Pd<sub>5</sub>AuIn<sub>6</sub>(001) surface (space group P2/m, monoclinic), 20.9 Å thick film by PBEsol → electron work function 4.57 eV
LaZnAl(010) surface (space group Pnma, orthorhombic), 9.3 Å thick film by r²SCAN → specific surface energy 1.15 J/m²
LaPd<sub>4</sub>In<sub>2</sub>(101) surface (space group I4/mmm, tetragonal), 4.4 Å thick film by PBEsol → electronic density of states near the Fermi level (within about 0.2 eV) 0.604 states/eV per atom
Pt<sub>5</sub>NiGeSi<sub>2</sub> (space group Cm, monoclinic), neutral missing platinum atom (11-fold site), 27-atom simulation cell, with respect to the elemental phases by PBEsol → E<sub>form</sub> 0.73 eV
TiMoS2Se2 (space group Pm) by MS0 (remark: doubtful: it includes the strain energy of another functional's geometry) → ΔH<sub>f</sub> -0.91 eV atom⁻¹
CaMgF4 (space group P4/mmm) by PBEsol → computed E<sub>gap</sub> 6.23 eV
Mg<sub>6</sub>CuGaO<sub>8</sub> (space group P4/mmm, tetragonal), neutral antisite gallium on the magnesium sublattice (site 2 of 3), cell size N<sub>atoms</sub> = 32 by r²SCAN → electronic density of states near the Fermi level (within about 0.4 eV) 0.081 states/eV per atom
In<sub>2</sub>Al<sub>5</sub>P<sub>3</sub>Sb<sub>4</sub> (space group R3m, rhombohedral), substitutional sulfur impurity at the phosphorus site (next to 1 Al and 3 In), 11.1% S substitution by PBEsol → computed HOMO-LUMO gap 0.000 eV
InGa<sub>3</sub>AsSb<sub>3</sub> (space group R3m, rhombohedral), neutral antisite gallium on the indium sublattice, cell size N<sub>atoms</sub> = 32 by HSE06 → electronic density of states near the Fermi level (within about 0.4 eV) 0.039 states/eV per atom
In<sub>3</sub>Al<sub>4</sub>As<sub>7</sub> (space group Cm, monoclinic), substitutional oxygen impurity at the arsenic site (site 1 of 7), 1 of 21 replaced by r²SCAN (remark: doubtful: the moment doesn't fit the electron count, so bands are partly filled on this k-mesh) → M<sub>tot</sub> per cell 0.875 μB, largest local spin magnetic moment μ<sub>spin</sub> 0.179 μB
MgZn<sub>5</sub>S<sub>4</sub>Se<sub>2</sub> (space group P3m1, trigonal), substitutional antimony impurity at the selenium site (next to 3 Mg and 1 Zn), 1 of 6 replaced by PBEsol → substitution energy E<sub>sub</sub> 3.28 eV
scrutinyite (lead dioxide) by PBE0 (remark: doubtful) → computed max. energy gap near E<sub>F</sub> 0.884 eV, computed HOMO-LUMO gap 0.884 eV; vs experiment: PbO2 (β, P42/mnm): optical gap 1.7 eV
Mg<sub>2</sub>LaZn<sub>3</sub> (space group P6/mmm, hexagonal), substitutional copper impurity at the magnesium site, 1 of 12 replaced by r²SCAN → lattice parameter a 5.589 angstrom, cell length c 4.438 angstrom, average bond length at the dopant site (6 nearest neighbors) 2.648 angstrom, ΔV<sub>atom</sub>/V<sub>atom</sub> -1.590 %
SnPtS3Se (space group Cm), sheet, 3 layers by r²SCAN (remark: doubtful) → ionization energy 6.49 eV
Y<sub>8</sub>Ag<sub>2</sub>Ga (space group C2/m, monoclinic) by MACE-MPA-0 (machine-learned potential) → G<sub>Hill</sub> 19.17 GPa, Hill-averaged Young's modulus 51.30 GPa, Hill-averaged Poisson ratio 0.338, polycrystalline longitudinal elastic wave velocity v<sub>l</sub> 3.802 km/s, isotropic aggregate V<sub>S</sub> 1.880 km/s, elastic Debye temperature θ<sub>D</sub> 207.5 K
Y<sub>2</sub>PTe(11-20) surface (space group R-3m, rhombohedral), 6.1 Å thick film by GAM (remark: doubtful: it includes the strain energy of another functional's geometry) → specific surface energy 0.97 J/m²
Hf<sub>4</sub>CoBi<sub>2</sub> (space group C2/c, monoclinic), substitutional ruthenium impurity at the cobalt site, 1 of 4 replaced by vdW-DF2 (remark: doubtful: it includes the strain energy of another functional's geometry) → substitution energy E<sub>sub</sub> -0.29 eV
InSbSnS (space group R3m), (11-20) surface, 7.1 Å film by HSE06 (remark: doubtful: it includes the strain energy of another functional's geometry) → specific surface energy 0.23 J/m²
InAlBP<sub>3</sub>(010) surface (space group Imm2, orthorhombic), 5.5 Å thick film by r²SCAN (remark: doubtful) → electron work function 5.09 eV
MgLaZn (space group P31m), Ga substituting for Zn (next to 6 La and 3 Mg), 1 in 9 by PBEsol → substitution energy E<sub>sub</sub> -0.76 eV
CsRbAg<sub>6</sub>TeS<sub>3</sub> (space group Cm, monoclinic) by HSE06 → G<sub>Hill</sub> 4.68 GPa, Hill-averaged Young's modulus 12.08 GPa, energy relative to the composition-weighted average of CsRbAg<sub>6</sub>Te<sub>4</sub> and CsRbAg<sub>6</sub>S<sub>4</sub> in their C2/m forms 1.238 meV atom⁻¹, Hill-averaged Poisson ratio 0.289, polycrystalline longitudinal elastic wave velocity v<sub>l</sub> 1.898 km/s, isotropic aggregate V<sub>S</sub> 1.034 km/s
Ag<sub>3</sub>Cu (space group P4/nmm, tetragonal), substitutional gold impurity at the silver site (site 3 of 3), 1 of 24 replaced by HSE06 → electronic density of states near the Fermi level (within about 0.4 eV) 0.256 states/eV per atom
InAlBSb<sub>3</sub> (space group Imm2, orthorhombic), neutral missing indium atom, 30-atom simulation cell, with respect to the elemental phases by r²SCAN+SOC (remark: doubtful: it includes the strain energy of another functional's geometry) → E<sub>form</sub> 0.88 eV
Be3ZnTe4 (space group P-43m), Au substituting for Be, 1 in 12 by SOGGA (remark: doubtful: it includes the strain energy of another functional's geometry) → substitution energy E<sub>sub</sub> 1.14 eV
OsRu2Pd4 (space group C2/m) by r²SCAN → average volume per atom 14.3 A^3/atom
Sc<sub>5</sub>PAs<sub>4</sub> (space group Immm, orthorhombic) by PBEsol → ΔH<sub>f</sub> -1.43 eV atom⁻¹
SrPdAl3 (space group I4mm), (100) surface, 10.8 Å film by optB88-vdW → electron work function 3.92 eV
Zr<sub>2</sub>SeTe<sub>3</sub> (space group P-3m1, trigonal), sheet, 1-layer by MS-B86bl (remark: doubtful: it includes the strain energy of another functional's geometry) → ΔH<sub>f</sub> -1.04 eV atom⁻¹
Mn<sub>2</sub>Pd<sub>3</sub> (space group I4/mmm, tetragonal), substitutional platinum impurity at the palladium site (next to 5 Mn and 9 Pd), 16.7% Pt substitution by OFR2 (remark: not the ground state; doubtful: the cells may differ in a second way, such as a distortion that only some of them made, so their differences needn't come from the stated change) → electronic density of states near the Fermi level (within about 0.4 eV) 0.468 states/eV per atom, spin polarisation near the Fermi level -14.92 %
GaAl<sub>5</sub>N<sub>5</sub>P (space group R3, rhombohedral), substitutional germanium impurity at the aluminum site (site 1 of 3), 1 of 10 replaced by PBEsol → computed max. energy gap near E<sub>F</sub> 1.400 eV, computed HOMO-LUMO gap 0.000 eV
Nb<sub>5</sub>Mo(110) surface (space group P4/mmm, tetragonal), 4.6 Å thick film by r²SCAN (remark: doubtful) → electronic density of states near the Fermi level (within about 0.2 eV) 1.138 states/eV per atom
MnPtCuAl(110) surface (space group F-43m, cubic), 6.4 Å thick film by r²SCAN → computed E<sub>gap</sub> 0.00 eV